{"formula": "monoclinic Ga2O3 (100) covered by orthorhombic AlInN2 (010) [wurtzite (10-10)]", "xc": "r2SCAN+rVV10 with HSE06 band edges", "valence offset (film less substrate) [eV]": 1.78, "conduction offset (film less substrate) [eV]": 0.131}
{"formula": "trigonal ZrSe2 (0001) covered by cubic BP (111)B", "xc": "r2SCAN+rVV10 with HSE06 band edges", "valence offset (film less substrate) [eV]": 0.0227, "conduction offset (film less substrate) [eV]": 1.13}
{"formula": "hexagonal CuAlO2 (10-10) covered by tetragonal ZnSnAs2 (100)", "xc": "r2SCAN+rVV10 with HSE06 band edges", "valence offset (film less substrate) [eV]": 1.51, "conduction offset (film less substrate) [eV]": -1.35}
{"formula": "trigonal TiS2 (0001) covered by cubic CaO (100)", "xc": "r2SCAN+rVV10 with HSE06 band edges", "valence offset (film less substrate) [eV]": -0.703, "conduction offset (film less substrate) [eV]": 3.99}
{"formula": "orthorhombic Ta3N5 (001) covered by orthorhombic OsP2 (001)", "xc": "r2SCAN+rVV10 with HSE06 band edges", "valence offset (film less substrate) [eV]": 1.44, "conduction offset (film less substrate) [eV]": 0.581}
{"formula": "trigonal BeF2 (10-10) covered by orthorhombic ThSe2 (001)", "xc": "r2SCAN+rVV10 with HSE06 band edges", "valence offset (film less substrate) [eV]": 6.28, "conduction offset (film less substrate) [eV]": -3.74}
{"formula": "orthorhombic Ag3PSe4 (010) covered by cubic CsH (111)", "xc": "r2SCAN+rVV10 with HSE06 band edges", "valence offset (film less substrate) [eV]": 1.25, "conduction offset (film less substrate) [eV]": 3.15}
{"formula": "F-43m BAs(110) on Fm-3m CaF2(111)", "xc": "r2SCAN+rVV10 with HSE06 band edges", "valence offset (film less substrate) [eV]": 6.17, "conduction offset (film less substrate) [eV]": -1.57}
{"formula": "F-43m ZnSe(100) on Pnma CaZrO3(010), fit 3", "xc": "r2SCAN+rVV10 with HSE06 band edges", "valence offset (film less substrate) [eV]": 1.92, "conduction offset (film less substrate) [eV]": -1.37}
{"formula": "Cmcm CaPtO3(110) on F-43m NbFeSb(110)", "xc": "r2SCAN+rVV10 with HSE06 band edges", "valence offset (film less substrate) [eV]": -0.340, "conduction offset (film less substrate) [eV]": 1.51}
{"formula": "monoclinic As2Se3 (010) covered by cubic PbF2 (110)", "xc": "r2SCAN+rVV10 with HSE06 band edges", "valence offset (film less substrate) [eV]": -1.62, "conduction offset (film less substrate) [eV]": 1.85}
{"formula": "Cmce BaB2Se6(001) on F-43m InP(100)", "xc": "r2SCAN+rVV10 with HSE06 band edges", "valence offset (film less substrate) [eV]": -1.32, "conduction offset (film less substrate) [eV]": -0.113}
{"formula": "cubic LaAlO3 (110) covered by cubic RbHgF3 (110)", "xc": "r2SCAN+rVV10 with HSE06 band edges", "valence offset (film less substrate) [eV]": -0.898, "conduction offset (film less substrate) [eV]": -3.54}
{"formula": "C2/m HgCdO2(100) on P4/ncc Sr3SiO5(101)", "xc": "r2SCAN+rVV10 with HSE06 band edges", "valence offset (film less substrate) [eV]": 0.0223, "conduction offset (film less substrate) [eV]": -3.74}
{"formula": "P42/mnm MgF2(100) on P4/nmm LaSF(001)", "xc": "r2SCAN+rVV10 with HSE06 band edges", "valence offset (film less substrate) [eV]": -4.33, "conduction offset (film less substrate) [eV]": 2.95}
{"formula": "hexagonal MoSe2 (0001) covered by rhombohedral Ge4As2Te7 (0001)", "xc": "r2SCAN+rVV10 with HSE06 band edges", "valence offset (film less substrate) [eV]": 0.593, "conduction offset (film less substrate) [eV]": -0.644}
{"formula": "tetragonal CdZnTe2 (100) [zincblende (110)] covered by orthorhombic BaPdS2 (110)", "xc": "r2SCAN+rVV10 with HSE06 band edges", "valence offset (film less substrate) [eV]": -0.494, "conduction offset (film less substrate) [eV]": -0.821}
{"formula": "rhombohedral TiNb3O6 (10-11) covered by cubic GaP (110)", "xc": "r2SCAN+rVV10 with HSE06 band edges", "valence offset (film less substrate) [eV]": 0.194, "conduction offset (film less substrate) [eV]": 1.06}
{"formula": "cubic GaP (100) covered by orthorhombic FeP2 (101)", "xc": "r2SCAN+rVV10 with HSE06 band edges", "valence offset (film less substrate) [eV]": 0.293, "conduction offset (film less substrate) [eV]": -0.305}
{"formula": "tetragonal NbBO4 (100) covered by hexagonal Zr2N2S (0001)", "xc": "r2SCAN+rVV10 with HSE06 band edges", "valence offset (film less substrate) [eV]": 2.36, "conduction offset (film less substrate) [eV]": -0.512}
{"formula": "Pmn21 Cu3AsS4(010) on P42/nmc HfO2(101)", "xc": "r2SCAN+rVV10 with HSE06 band edges", "valence offset (film less substrate) [eV]": 3.03, "conduction offset (film less substrate) [eV]": -2.31}
{"formula": "hexagonal BN (0001) covered by rhombohedral KHoS2 (0001)", "xc": "r2SCAN+rVV10 with HSE06 band edges", "remark": "4f levels left out", "valence offset (film less substrate) [eV]": 4.72, "conduction offset (film less substrate) [eV]": 2.38}
{"formula": "cubic InSb (110) covered by trigonal Cs2PtC2 (10-10)", "xc": "r2SCAN+rVV10 with HSE06 band edges", "valence offset (film less substrate) [eV]": 0.659, "conduction offset (film less substrate) [eV]": 2.08}
{"formula": "cubic CdTe (110) covered by tetragonal CuGaS2 (110)", "xc": "r2SCAN+rVV10 with HSE06 band edges", "valence offset (film less substrate) [eV]": -0.232, "conduction offset (film less substrate) [eV]": 0.660}